With r2SCAN, we obtain for the (023) surface of Y2AcSeS3 [Cmcm] a vacuum work function of 3.56 eV.

With HSE06, we obtain for HfSn3F12 [P-1] a calculated bandgap of 5.25 eV.

With r2SCAN, we obtain for HfZnAsN [P4/nmm] a ΔE_f of -0.93 eV atom⁻¹.

Calculations on SrSc3S4 [R-3m] (compare: mixture) with BEEF-vdW against the same mixture relaxed again yield a reaction energy for formation from competing phases with the BEEF-vdW functional of 69 meV per atom.

With HSE06, we obtain for BaBiInS4 [Pnma] a calculated minimum vertical gap between the valence and conduction bands of 2.46 eV and a calculated SOC-corrected band gap of 1.80 eV.

Calculations on Ti11MoSn6 [P-31m] with r2SCAN yield a bulk modulus B of 119 GPa.

Calculations on In23MoAs8Te24 [Cm] with r2SCAN+rVV10 yield a volume of 33.1 Å3/atom.

With r2SCAN, we obtain for BaNi7Sn12 [Im-3] a volume of 21.8 Å3/atom.

Calculations on the (0001) surface of SnV2I6 [P-31m] with r2SCAN+rVV10 yield an IP of 4.62 eV.

With r2SCAN, we obtain for Pd2Cu9Au2Zn3Sb2 [I4/mmm] a net magnetic moment μ of 0.00 μ_B/atom.

Calculations on ZrNTe [P4/nmm] with r2SCAN yield a net magnetic moment μ of 0.00 μ_B/atom.

With r2SCAN, we obtain for Cs6Pb5InBr18 [P1] a r2SCAN electronic dielectric constant of 3.90.

With a search for surface states (r2SCAN), we obtain for BeSi4O9 [P-1] (remark: may differ on a face or cut of like energy) a calculated total in-gap energy width of surface states of 0.08 eV, a calculated extent of occupied surface states into the band gap of 0.00 eV and a calculated extent of unoccupied surface states into the band gap of 0.08 eV.

With r2SCAN, we obtain for Ni2IrPt [R-3m] a net magnetic moment μ of 0.00 μ_B/atom.

Calculations on Sc2NCl [P6_3/mmc] with r2SCAN yield a volume of 14.8 Å3/atom.

With RPBE, we obtain for CuPdO2 [Pmmm] (remark: on (101)) a zero-charge potential calculated with the RPBE functional of 0.42 V and an areal double-layer capacitance C_dl from DFT-RPBE of 14.4 μF/cm².

With r2SCAN+rVV10, we obtain for the (021) surface of Gd3Ir [Pnma] a vacuum work function of 3.23 eV.

With r2SCAN, we obtain for the Zr2TiN4(111) surface [P2/m] an E_surf of 0.72 J/m2.

With r2SCAN+rVV10, we obtain for Bi2MgTe4 [C2/m] a bulk modulus B of 30 GPa.

With r2SCAN, we obtain for YHf2 [P6/mmm] a bulk modulus B of 78 GPa.

With r2SCAN, we obtain for Mn2C [I4/m] a theoretical density of 5.72 g/cm3, a signed distance to the hull of all other phases (positive above) of 197 meV per atom, an E_coh of 4.57 eV atom⁻¹ and a density of states at the Fermi level of 0.44 per eV per atom.

Calculations on BaPt4 [R-3m] with revTPSS yield a volume of 19.3 Å3/atom.

Calculations on Mg4Zn2As3N9 [Cmc2_1] with HSE06 yield a calculated minimum vertical gap between the valence and conduction bands of 3.84 eV, a calculated SOC-corrected band gap of 3.71 eV, a theoretical density of 4.53 g/cm3 and a signed distance to the hull of all other phases (positive above) of 28 meV per atom.

Calculations on a neutral N vacancy defect in Be3Ta2N4 [P6_3/mmc] (N-rich) with r2SCAN yield a formation energy of 4.45 eV.